Computed values

Q: What does r2SCAN give for monoclinic TlAuI₆ in #12?
A: The electron band mass is 0.32 m_e.

Q: What does PET-OMat-S+D3(BJ) (machine-learned potential) give for a neutral Ga-on-Al antisite (site 4 of 4) in Ga4Al4AsSb7 in P1 (32-atom cell, from the pure elements)?
A: The formation energy E_f is 0.01 eV.

Q: What does HSE06 give for silicon replacing phosphorus (Si_P) in a sheet of GeP (1-in-18 replacement) (remark: doubtful)?
A: The E_vac − E_VBM is 5.81 eV.

Q: What does r2SCAN give for a neutral Si-on-Ge antisite in SrRhGe2Si in I4mm (25-atom cell)?
A: The average outward relaxation of the first-neighbor shell around the defect is -0.056 angstrom and the largest displacement magnitude among host-lattice atoms is 0.062 angstrom.

Task: estimate the HSE06 result for orthorhombic LuSeO₃Cl(010) surface in #62 (3.4 Å thick film).
Answer: computed direct gap E_g,dir 6.316 eV

Task: estimate the HSE06 result for a neutral selenium vacancy defect (v_Se) in a sheet of TeSe₂ (cell size N_atoms = 36) (remark: doubtful: the cells may differ in a second way, such as a distortion that only some of them made, so their differences needn't come from the stated change).
Answer: E_vac − E_VBM 5.75 eV

Task: estimate the r2SCAN result for cubic TiRuCoGe(110) surface in #216 (8.4 Å thick film) (remark: doubtful).
Answer: net magnetic moment μ 0.03 μ_B/atom

Task: estimate the AM05 result for tetragonal Mg₂Rh₄SnGe in #123.
Answer: electronic DOS in a window of about ±0.4 eV centered on the Fermi energy 0.447 states/eV per atom

Q: What does PBEsol give for monoclinic Ni₃Cu₄ in #12?
A: The electronic DOS in a window of about ±0.2 eV centered on the Fermi energy is 0.809 states/eV per atom.

Q: What does HSE12s give for a (110)-oriented slab of Fe₂CuAl₃ (thickness ~8 Å, Au replacing the outermost Cu atoms)?
A: The computed bandgap is 0.00 eV.

Q: What does PBEsol give for cubic Al₅Se₈(001) surface in #216 (5.2 Å thick film)?
A: The surface energy σ is 0.15 J/m².

Task: estimate the PBEsol result for the (001) surface of Pd6Au5In in Immm (6.2 Å film) (remark: doubtful).
Answer: electronic DOS in a window of about ±0.2 eV centered on the Fermi energy 0.512 states/eV per atom

Q: What does PET-OMAD-S (machine-learned potential) give for monoclinic CdHg₃BeSTe₄ in #6?
A: The atomic volume is 30.0 Å^3/atom.

Task: estimate the PBEsol result for yttrium replacing tungsten (Y_W) in monoclinic NiWO₄ (1-in-4 replacement) (remark: not the ground state).
Answer: total spin moment per cell 5 Bohr magnetons and maximum spin magnetic moment on a single atom 1.363 Bohr magnetons

Q: What does PBEsol give for a (110)-oriented slab of Hf₂NbGa (thickness ~7 Å, In replacing the outermost Ga atoms)?
A: The vacuum work function is 4.59 eV.

Task: estimate the r2SCAN result for NiCuGa4 in Fmmm.
Answer: electronic DOS in a window of about ±0.4 eV centered on the Fermi energy 0.412 states/eV per atom

Task: estimate the r2SCAN result for Sb substituting for Si in akimotoite (MgSiO3) in R-3 (1 in 8).
Answer: total spin moment per cell 1 Bohr magnetons and maximum spin magnetic moment on a single atom 0.149 Bohr magnetons

Task: estimate the PBEsol result for the (010) surface of MnRh6Al5 in Cmmm (12.6 Å film).
Answer: vacuum work function 4.96 eV

Q: What does HSE06 give for Ga2Al3PSb3As in C2?
A: The computed bandgap is 1.23 eV.

Task: estimate the PBEsol result for orthorhombic Ti₆NbBi in #38.
Answer: atomic volume 17.5 Å^3/atom

Q: What does LDA give for trigonal Ca₃N₂(101̄1) surface in #164 (14.8 Å thick film)?
A: The computed direct gap E_g,dir is 1.324 eV.
As measured, bulk Ca3N2 (α, anti-bixbyite, Ia-3) has a band gap of 1.55 eV.

Task: estimate the optB88-vdW result for monoclinic BaPbZr₂O₆ in #8.
Answer: computed maximum gap around the Fermi energy 3.486 eV and computed E_gap (HOMO-LUMO) 3.486 eV

Task: estimate the r2SCAN result for La9Ru4In5 in I4/mmm.
Answer: electronic DOS in a window of about ±0.4 eV centered on the Fermi energy 0.690 states/eV per atom

Q: What does r2SCAN+D3(BJ) give for trigonal PtPdTe₃Se in #156?
A: The computed bandgap is 0.00 eV.

Task: estimate the LAK result for trigonal Pb₇GaSn in #149.
Answer: formation energy per atom 0.08 eV atom⁻¹

Q: What does PBEsol+DMFT give for rhombohedral CaNiO₃ in #167?
A: The maximum PM-phase persistent d-shell moment is 0.000 Bohr magnetons and the largest instantaneous d-shell magnetic moment is 1.210 Bohr magnetons.

Task: estimate the HSE06 result for monoclinic BaCuBiSe₃ in #11.
Answer: closest atom–atom distance 2.495 angstrom

Task: estimate the HSE06 result for rhombohedral CdGaAsS in #160.
Answer: atomic volume 24.1 Å^3/atom

Task: estimate the BEEF-vdW result for a neutral scandium vacancy defect (v_Sc) in tetragonal ScPtPd₂ in #123 (32-atom supercell, referenced to the pure elements) (remark: doubtful: it includes the strain energy of another functional's geometry).
Answer: formation energy E_f 4.49 eV

Task: estimate the HISS result for lutetium replacing scandium (Lu_Sc) in orthorhombic ScTiCu₄Al₂ in #70 (1-in-4 replacement).
Answer: electronic DOS in a window of about ±0.4 eV centered on the Fermi energy 0.234 states/eV per atom

Q: What does PBEsol give for platinum replacing cobalt (Pt_Co) in orthorhombic CoCuIn in #63 (1-in-8 replacement)?
A: The electronic DOS in a window of about ±0.4 eV centered on the Fermi energy is 0.721 states/eV per atom, the spin polarization near E_F is -4.88 %, the total spin moment per cell is 0.816 Bohr magnetons and the maximum spin magnetic moment on a single atom is 1.380 Bohr magnetons.

Task: estimate the MACE-MPA-0+D3(BJ) (machine-learned potential) result for thortveitite-type Ca₂As₂O₇(110) surface (5.5 Å thick film) (remark: doubtful: the cells may differ in a second way, such as a distortion that only some of them made, so their differences needn't come from the stated change).
Answer: surface energy σ 0.92 J/m²